Simulation summary

* Cs<sub>2</sub>AgBr<sub>3</sub>Cl [Amm2]: r²SCAN+rVV10 occupation n_3p per Cl atom 5.6, centre of gravity of the occupied Cl 3p states with respect to the top of the valence band -2.17 eV
* Yb3Rh2H12 [P-3m1]: r²SCAN occupation n_1s per H atom 1.1, centre of gravity of the occupied H 1s states with respect to the top of the valence band -5.56 eV
* C7H6ClNS [P21/c]: r²SCAN+rVV10 occupation n_2p per C atom 2.7, centre of gravity of the occupied C 2p states with respect to the top of the valence band -5.15 eV, occupation n_1s per H atom 0.6, centre of gravity of the occupied H 1s states with respect to the top of the valence band -6.57 eV, occupation n_2p per N atom 4.0, centre of gravity of the occupied N 2p states with respect to the top of the valence band -6.03 eV
* CdS<sub>2</sub>O<sub>3</sub>·2H<sub>2</sub>O [P2<sub>1</sub>/c]: r²SCAN+rVV10 occupation n_4d per Cd atom 10, centre of gravity of the occupied Cd 4d states with respect to the top of the valence band -6.66 eV, occupation n_1s per H atom 0.4, centre of gravity of the occupied H 1s states with respect to the top of the valence band -7.45 eV, occupation n_3p per S atom 3.0, centre of gravity of the occupied S 3p states with respect to the top of the valence band -2.61 eV
* K<sub>5</sub>AuO<sub>2</sub>I<sub>2</sub> [Pbam]: r²SCAN+rVV10 occupation n_5p per I atom 5.7, centre of gravity of the occupied I 5p states with respect to the top of the valence band -3.28 eV
* Ba2CoTeO6 [Fm-3m]: r²SCAN+U occupation n_5p per Ba atom 5.9, centre of gravity of the occupied Ba 5p states with respect to the top of the valence band -10.45 eV, occupation n_3d per Co atom 7.2, centre of gravity of the occupied Co 3d states with respect to the top of the valence band -2.75 eV, occupation n_5s per Te atom 0.7, centre of gravity of the occupied Te 5s states with respect to the top of the valence band -9.55 eV
* Co2ZnAl [Fm-3m]: r²SCAN occupation n_3d per Co atom 8.1, normalized first moment of the occupied Co 3d projected density of states about E<sub>F</sub> -1.60 eV, occupation n_3d per Zn atom 9.9, normalized first moment of the occupied Zn 3d projected density of states about E<sub>F</sub> -7.28 eV, occupation n_3p per Al atom 2.7, normalized first moment of the occupied Al 3p projected density of states about E<sub>F</sub> -3.94 eV
* La8RhIr4 [R-3m]: r²SCAN occupation n_5d per Ir atom 8.0, normalized first moment of the occupied Ir 5d projected density of states about E<sub>F</sub> -2.62 eV
* Ti<sub>6</sub>AuZn<sub>5</sub> [Cmmm]: r²SCAN occupation n_3d per Ti atom 3.1, normalized first moment of the occupied Ti 3d projected density of states about E<sub>F</sub> -1.47 eV, occupation n_5d per Au atom 9.5, normalized first moment of the occupied Au 5d projected density of states about E<sub>F</sub> -5.37 eV, occupation n_3d per Zn atom 9.9, normalized first moment of the occupied Zn 3d projected density of states about E<sub>F</sub> -7.24 eV
* SrAu<sub>2</sub>ZnIn [I-4m2]: r²SCAN occupation n_5d per Au atom 9.7, normalized first moment of the occupied Au 5d projected density of states about E<sub>F</sub> -4.86 eV, occupation n_3d per Zn atom 10, normalized first moment of the occupied Zn 3d projected density of states about E<sub>F</sub> -7.53 eV, occupation n_5s per In atom 1.6, normalized first moment of the occupied In 5s projected density of states about E<sub>F</sub> -5.61 eV
* V6O7F5 [P1]: r²SCAN+U occupation n_3d per V atom 3.0, centre of gravity of the occupied V 3d states with respect to the top of the valence band -2.86 eV, occupation n_2p per O atom 4.9, centre of gravity of the occupied O 2p states with respect to the top of the valence band -4.44 eV, occupation n_2p per F atom 5.6, centre of gravity of the occupied F 2p states with respect to the top of the valence band -6.80 eV
* HoErO<sub>2</sub>Se [P2<sub>1</sub>/m]: r²SCAN occupation n_5d per Ho atom 1.4, centre of gravity of the occupied Ho 5d states with respect to the top of the valence band -3.36 eV, occupation n_5d per Er atom 1.4, centre of gravity of the occupied Er 5d states with respect to the top of the valence band -3.29 eV, occupation n_2p per O atom 4.9, centre of gravity of the occupied O 2p states with respect to the top of the valence band -3.20 eV